First-principles data

compound  symmetry  method  calculated band gap [eV]
AsTeS₂  P1  HSE06+D3(BJ)  1.10